First-principles data

Formula & Space group & Case & Functional & Remark & Result \\
\hline
α-Al2O3 & R-3c & Ge on Al's site next to a vacancy of Al, charge -1, spin 1/2, about C1 symmetry, nucleus: O with 4 Al at 1.87 to 2.02 Å, 2.5 Å from the atom with the most spin & r2SCAN on HSE06 geometries & - & ¹⁷O nuclear quadrupole coupling e²Qq/h -0.98 MHz; site spin magnetisation (Voronoi-cell integration) 0.120 electrons \\
alpha-quartz SiO2 & P3221 & Ge on Si's site next to Ge on Si's site, charge -1, spin 1/2, about C1 symmetry, nucleus: O with 1 Si at 1.59 Å and 1 Ge at 1.79 Å, 1.79 Å from the atom with the most spin & r2SCAN on HSE06 geometries & this charge is never the stable one & ¹⁷O nuclear quadrupole coupling e²Qq/h -5.48 MHz; site spin magnetisation (Voronoi-cell integration) 0.025 electrons \\
monoclinic HfO2 & P21/c & C on O's site next to C on O's site, charge -1, spin 1/2, on the O site with 4 Hf at a mean 2.20 Å and the O site with 3 Hf at a mean 2.08 Å, about C1 symmetry, nucleus: O with 3 Hf at 2.02 to 2.14 Å, 2.97 Å from the atom with the most spin & r2SCAN on HSE06 geometries & - & ¹⁷O nuclear quadrupole coupling e²Qq/h 0.47 MHz; site spin magnetisation (Voronoi-cell integration) 0.028 electrons \\
anatase TiO2 & I41/amd & vacancy of Ti, charge 0, spin 1, about C1 symmetry, nucleus: O with 1 O at 1.21 Å and 2 Ti at 2.47 to 2.69 Å, 1.21 Å from the atom with the most spin & r2SCAN on HSE06 geometries & the state is in doubt & ¹⁷O nuclear quadrupole coupling e²Qq/h -9.30 MHz; site spin magnetisation (Voronoi-cell integration) 0.882 electrons \\
hafnon (HfSiO$_{4}$) & - & boron substitutional on silicon (BSi), charge +1, spin 1, about C2v symmetry, nucleus: O with 1 Si at 1.63 Å and 2 Hf at 2.07 to 2.39 Å, 2.82 Å from the atom with the most spin, mean of 2 alike & PBEsol on HSE06 geometries & a lower, rearranged state exists; another electronic state than HSE06's; the sign means little, as η is near 1 & ¹⁷O nuclear quadrupole coupling e²Qq/h 1.64 MHz \\
bixbyite Y$_{2}$O$_{3}$ & - & yttrium-site vacancy (VY), charge 0, spin 1/2, on the Y site with 6 O at a mean 2.28 Å, about C2 symmetry, nucleus: O with 1 O at 1.32 Å and 2 Y at 2.57 to 2.61 Å, with the most spin, mean of 2 alike & DFT-HSE06 & the sign means little, as η is near 1 & ¹⁷O nuclear quadrupole coupling e²Qq/h 15.0 MHz; quadrupolar asymmetry parameter η$_{Q}$ 0.94 \\
wurtzite ZnO & P63mc & N on O's site next to a vacancy of O, charge 0, spin 1/2, about Cs symmetry, nucleus: O with 4 Zn at 1.94 to 1.99 Å, 1.94 Å from the atom with the most spin, mean of 2 alike, the higher in isotropic coupling's size of 2 such & r2SCAN on HSE06 geometries & this charge is never the stable one & ¹⁷O nuclear quadrupole coupling e²Qq/h -0.86 MHz; site spin magnetisation (Voronoi-cell integration) 0.026 electrons \\
monoclinic Ga$_{2}$O$_{3}$ & - & cobalt substitutional on gallium (CoGa), charge -1, spin 3/2, on the Ga site with 6 O at a mean 2.00 Å, about Cs symmetry, nucleus: O with 2 Ga at 1.80 to 1.89 Å and 1 Co at 2.05 Å, 2.05 Å from the atom with the most spin, mean of 2 alike & PBEsol on HSE06 geometries & the sign means little, as η is near 1 & ¹⁷O nuclear quadrupole coupling e²Qq/h -4.05 MHz \\
rutile GeO$_{2}$ & P4$_{2}$/mnm, no. 136 & nitrogen substitutional on oxygen (NO), charge +2, spin 1/2, about C1 symmetry, nucleus: O with 1 N at 1.41 Å and 3 Ge at 1.98 to 2.18 Å, 1.41 Å from the atom with the most spin & r2SCAN on HSE06 geometries & this charge is never the stable one & ¹⁷O nuclear quadrupole coupling e²Qq/h -13.1 MHz; site spin magnetisation (Voronoi-cell integration) 0.058 electrons \\
c-In$_{2}$O$_{3}$ & - & vacancy–magnesium defect pair (VO–MgIn), charge +2, spin 1/2, on the In site with 6 O at a mean 2.19 Å, about C1 symmetry, nucleus: O with 1 Mg at 2.03 Å and 3 In at 2.19 to 2.36 Å, 2.44 Å from the atom with the most spin & r2SCAN on HSE06 geometries & - & ¹⁷O nuclear quadrupole coupling e²Qq/h -4.69 MHz; site spin magnetisation (Voronoi-cell integration) 0.318 electrons \\
monoclinic ZrO2 & P21/c & As on Zr's site, charge 0, spin 1/2, about C1 symmetry, nucleus: O with 1 As at 1.78 Å and 2 Zr at 2.18 to 2.25 Å, 1.78 Å from the atom with the most spin & r2SCAN on HSE06 geometries & this charge is never the stable one & ¹⁷O nuclear quadrupole coupling e²Qq/h -7.00 MHz; site spin magnetisation (Voronoi-cell integration) 0.086 electrons \\
monoclinic ordered Hf$_{0.5}$Zr$_{0.5}$O$_{2}$ & Pc, no. 7 & gallium substitutional on hafnium (GaHf), polar orthorhombic phase, Hf and Zr in alternate (001) planes, charge 0, spin 1/2, about C1 symmetry, nucleus: O with 1 Ga at 2.03 Å, 1 Hf at 2.36 Å and 1 Zr at 2.36 Å, with the most spin & r2SCAN on HSE06 geometries & a lower, rearranged state exists & ¹⁷O nuclear quadrupole coupling e²Qq/h -11.3 MHz; site spin magnetisation (Voronoi-cell integration) 0.738 electrons \\
monoclinic InGaZnO$_{4}$ & P2/m, no. 10 & iridium substitutional on gallium (IrGa), Ga and Zn ordered in rows, charge +1, spin 1/2, about Cs symmetry, nucleus: O with 1 Ir at 1.89 Å, 2 Zn at 2.05 to 2.07 Å and 1 Ga at 2.23 Å, 1.89 Å from the atom with the most spin & r2SCAN on HSE06 geometries & - & ¹⁷O nuclear quadrupole coupling e²Qq/h -8.32 MHz; site spin magnetisation (Voronoi-cell integration) 0.124 electrons \\